Computed values

Mg/O co-substituted wurtzite GaN (4.17% of cation sites Mg, 4.17% of anion sites O), fully relaxed, one Ga46Mg2N46O2 SQS, uniform switching through the layered hexagonal (P6_3/mmc) structure by r2SCAN+rVV10 → P_s = ΔP/2 along the c axis 130.9 μC cm⁻², average displacement of the anions with respect to the cations 1.269 Å, average dynamical charge per anion along the switching path -2.92 e
wurtzite ZnO with Mg on 66.7% of the cation sites, (0001) film at -3% biaxial strain, one quasi-random Mg32Zn16O48 cell, uniform polarization reversal through the layered hexagonal structure by r2SCAN+rVV10 → P_s = ΔP/2 along the c axis 92.3 μC cm⁻², average displacement of the anions with respect to the cations 1.343 Å, average dynamical charge per anion along the switching path -1.95 e
wurtzite-structure Zn0.67Mg0.33O with 4.17% cation-site occupancy by yttrium and 2.08% charge-compensating metal-site vacancies, fully relaxed, one Zn29Mg16Y2O48 SQS, uniform switching through the layered hexagonal (P6_3/mmc) structure by DFT-PBEsol → P_s = ΔP/2 along the c axis 72.8 μC cm⁻²
boron-doped wurtzite GaN (8.33% of cation sites), (0001) film, +2% biaxial strain, Ga44B4N48 SQS cell, homogeneous polarization switching via the h-BN-like structure by r2SCAN+rVV10 → P_s = ΔP/2 along the c axis 131.1 μC cm⁻², average displacement of the anions with respect to the cations 1.198 Å, average dynamical charge per anion along the switching path -3.03 e
wurtzite GaN with Y on 33.3% of the cation sites, (0001) film at +1% biaxial strain, one quasi-random Ga32Y16N48 cell, uniform polarization reversal through the layered hexagonal structure by DFT-PBEsol → P_s = ΔP/2 along the c axis 100.6 μC cm⁻²
boron-doped wurtzite GaN (20.8% of cation sites), fully relaxed, one Ga38B10N48 SQS, uniform switching through the layered hexagonal (P6_3/mmc) structure by DFT-r2SCAN → P_s = ΔP/2 along the c axis 142.1 μC cm⁻²
magnesium-doped wurtzite ZnO (16.7% of cation sites), (0001) film, +3% biaxial strain, Zn40Mg8O48 SQS cell, homogeneous polarization switching via the h-BN-like structure by DFT-PBEsol → P_s = ΔP/2 along the c axis 71.1 μC cm⁻²
boron-doped wurtzite Al0.75Sc0.25N (8.33% of cation sites), (0001) film, +3% biaxial strain, Al32Sc12B4N48 SQS cell, homogeneous polarization switching via the h-BN-like structure by r2SCAN+rVV10 → P_s = ΔP/2 along the c axis 104.8 μC cm⁻², average displacement of the anions with respect to the cations 0.951 Å, average dynamical charge per anion along the switching path -3.11 e
yttrium-doped wurtzite Al0.67Sc0.33N (8.33% of cation sites), (0001) film, +1% biaxial strain, Al28Sc16Y4N48 SQS cell, homogeneous polarization switching via the h-BN-like structure by r2SCAN+rVV10 → P_s = ΔP/2 along the c axis 94.1 μC cm⁻², average displacement of the anions with respect to the cations 0.925 Å, average dynamical charge per anion along the switching path -3.07 e
boron-doped wurtzite Al0.67Sc0.33N (8.33% of cation sites), (0001) film, -3% biaxial strain, Al28Sc16B4N48 SQS cell, homogeneous polarization switching via the h-BN-like structure by DFT-r2SCAN → P_s = ΔP/2 along the c axis 119.5 μC cm⁻²
wurtzite GaN with compensating vacancies on 4.17% of the cation sites and compensating vacancies on 4.17% of the N sites, stress-free, Ga46N46 cell, uniform polarization reversal through the layered hexagonal structure by DFT (LDA) → P_s = ΔP/2 along the c axis 124.0 μC cm⁻²
boron-doped wurtzite GaN (8.33% of cation sites), fully relaxed, one Ga44B4N48 SQS, uniform switching through the layered hexagonal (P6_3/mmc) structure by r2SCAN+rVV10 → P_s = ΔP/2 along the c axis 138.3 μC cm⁻², average displacement of the anions with respect to the cations 1.253 Å, average dynamical charge per anion along the switching path -2.97 e
gadolinium-doped wurtzite GaN (8.33% of cation sites), (0001) film, +1% biaxial strain, Ga44Gd4N48 SQS cell, homogeneous polarization switching via the h-BN-like structure by r2SCAN+rVV10 → P_s = ΔP/2 along the c axis 123.1 μC cm⁻², average displacement of the anions with respect to the cations 1.222 Å, average dynamical charge per anion along the switching path -3.01 e
wurtzite GaN with B on 4.17% of the cation sites, (0001) film at -3% biaxial strain, one quasi-random Ga46B2N48 cell, uniform polarization reversal through the layered hexagonal structure by DFT (LDA) → P_s = ΔP/2 along the c axis 152.4 μC cm⁻²
scandium-doped wurtzite GaN (4.17% of cation sites), fully relaxed, one Ga46Sc2N48 SQS, uniform switching through the layered hexagonal (P6_3/mmc) structure by DFT-PBEsol → P_s = ΔP/2 along the c axis 132.1 μC cm⁻²
polar orthorhombic (Pca21) ZrO2, (001) film at -2% biaxial strain, uniform polarization reversal with oxygen crossing the cation planes, through Pbcm by DFT (LDA) (remark: not checked against measurements) → P_s = ΔP/2 along the c axis 65.6 μC cm⁻²
scandium-doped wurtzite GaN (29.2% of cation sites), fully relaxed, one Ga34Sc14N48 SQS, uniform switching through the layered hexagonal (P6_3/mmc) structure by r2SCAN+rVV10 → P_s = ΔP/2 along the c axis 119.3 μC cm⁻², average displacement of the anions with respect to the cations 1.200 Å, average dynamical charge per anion along the switching path -3.01 e
wurtzite AlN with Y on 16.7% of the cation sites, (0001) film at -1% biaxial strain, one quasi-random Al40Y8N48 cell, uniform polarization reversal through the layered hexagonal structure by DFT (LDA) → P_s = ΔP/2 along the c axis 126.5 μC cm⁻²
gadolinium-doped wurtzite Al0.67Sc0.33N (4.17% of cation sites), fully relaxed, one Al30Sc16Gd2N48 SQS, uniform switching through the layered hexagonal (P6_3/mmc) structure by DFT-r2SCAN → P_s = ΔP/2 along the c axis 107.2 μC cm⁻²
yttrium-doped wurtzite GaN (4.17% of cation sites), fully relaxed, one Ga46Y2N48 SQS, uniform switching through the layered hexagonal (P6_3/mmc) structure by r2SCAN+rVV10 → P_s = ΔP/2 along the c axis 131.3 μC cm⁻², average displacement of the anions with respect to the cations 1.273 Å, average dynamical charge per anion along the switching path -2.97 e
wurtzite AlN with B on 12.5% of the cation sites and Y on 12.5% of the cation sites, stress-free, one quasi-random Al36B6Y6N48 cell, uniform polarization reversal through the layered hexagonal structure by DFT-r2SCAN → P_s = ΔP/2 along the c axis 130.1 μC cm⁻²
boron-doped wurtzite GaN (6.25% of cation sites), fully relaxed, one Ga45B3N48 SQS, uniform switching through the layered hexagonal (P6_3/mmc) structure by DFT-PBEsol → P_s = ΔP/2 along the c axis 137.2 μC cm⁻²
FE-phase ZrO2 (Pca21) with [Y] = 6.25% of cation sites, compensating [V_O] = 1.56% of O sites and the dopants filling consecutive cation c-planes one by one, stress: 0, cell: Zr30Y2O63, polarization switching: homogeneous, path: via tetragonal by DFT-PBEsol → P_s = ΔP/2 along the c axis 45.8 μC cm⁻²
yttrium-doped wurtzite GaN (8.33% of cation sites), (0001) film, +3% biaxial strain, Ga44Y4N48 SQS cell, homogeneous polarization switching via the h-BN-like structure by DFT-r2SCAN → P_s = ΔP/2 along the c axis 115.0 μC cm⁻²